{"compound": "Cd0.3125Hg0.6875Te/Mg0.125Cd0.875Te interface, coherently strained to (001)-oriented CdTe", "method": "HSE06 + SOC", "band offset CBM(Cd0.875Mg0.125Te) − CBM(Hg0.6875Cd0.3125Te) [eV]": 0.938, "band offset VBM(Hg0.6875Cd0.3125Te) − VBM(Cd0.875Mg0.125Te) [eV]": 0.407, "theoretical band gap of Cd0.3125Hg0.6875Te [eV]": 0.105, "theoretical band gap of Mg0.125Cd0.875Te [eV]": 1.45}
{"compound": "GaSb0.5As0.5/Al0.9375In0.0625As interface, coherently strained to (001)-oriented In0.045Ga0.955As", "method": "HSE06 + SOC", "band offset CBM(In0.0625Al0.9375As) − CBM(GaAs0.5Sb0.5) [eV]": -0.0727, "band offset VBM(GaAs0.5Sb0.5) − VBM(In0.0625Al0.9375As) [eV]": 1.16, "theoretical band gap of GaSb0.5As0.5 [eV]": 0.863, "theoretical band gap of Al0.9375In0.0625As [eV]": 1.95}
{"compound": "Ga0.75In0.25Sb/Ga0.25Al0.75Sb interface, coherently strained to (001)-oriented GaSb", "method": "HSE06 + SOC", "band offset CBM(Al0.75Ga0.25Sb) − CBM(In0.25Ga0.75Sb) [eV]": 0.548, "band offset VBM(In0.25Ga0.75Sb) − VBM(Al0.75Ga0.25Sb) [eV]": 0.403, "theoretical band gap of Ga0.75In0.25Sb [eV]": 0.400, "theoretical band gap of Ga0.25Al0.75Sb [eV]": 1.35}
{"compound": "In0.9375Ga0.0625As/AlAs0.5Sb0.5 on InAs(001)", "method": "HSE06 + SOC", "band offset CBM(AlAs0.5Sb0.5) − CBM(In0.9375Ga0.0625As) [eV]": 1.08, "band offset VBM(In0.9375Ga0.0625As) − VBM(AlAs0.5Sb0.5) [eV]": -0.000183, "theoretical band gap of In0.9375Ga0.0625As [eV]": 0.277, "theoretical band gap of AlAs0.5Sb0.5 [eV]": 1.35}
{"compound": "InP0.4375As0.5625/Al0.5625In0.4375As interface, coherently strained to (001)-oriented InP", "method": "HSE06 + SOC", "band offset CBM(In0.4375Al0.5625As) − CBM(InAs0.5625P0.4375) [eV]": 0.576, "band offset VBM(InAs0.5625P0.4375) − VBM(In0.4375Al0.5625As) [eV]": 0.185, "theoretical band gap of InP0.4375As0.5625 [eV]": 0.767, "theoretical band gap of Al0.5625In0.4375As [eV]": 1.53}
{"compound": "Ga0.8125In0.1875Sb/In0.25Al0.75As0.1875Sb0.8125 interface, coherently strained to (001)-oriented GaSb", "method": "HSE06 + SOC", "band offset CBM(In0.25Al0.75As0.1875Sb0.8125) − CBM(In0.1875Ga0.8125Sb) [eV]": 0.549, "band offset VBM(In0.1875Ga0.8125Sb) − VBM(In0.25Al0.75As0.1875Sb0.8125) [eV]": 0.441, "theoretical band gap of Ga0.8125In0.1875Sb [eV]": 0.425, "theoretical band gap of In0.25Al0.75As0.1875Sb0.8125 [eV]": 1.42}
{"compound": "GaAs0.5P0.5/Al0.6875Ga0.3125As on GaAs(001)", "method": "HSE06 + SOC", "band offset CBM(Al0.6875Ga0.3125As) − CBM(GaAs0.5P0.5) [eV]": -0.0290, "band offset VBM(GaAs0.5P0.5) − VBM(Al0.6875Ga0.3125As) [eV]": 0.249, "theoretical band gap of GaAs0.5P0.5 [eV]": 1.73, "theoretical band gap of Al0.6875Ga0.3125As [eV]": 1.95}
{"compound": "CdSe/MgSe interface, coherently strained to (001)-oriented Zn0.125Cd0.875Se", "method": "HSE06 + SOC", "band offset CBM(MgSe) − CBM(CdSe) [eV]": 1.28, "band offset VBM(CdSe) − VBM(MgSe) [eV]": 0.763, "theoretical band gap of CdSe [eV]": 1.37, "theoretical band gap of MgSe [eV]": 3.42}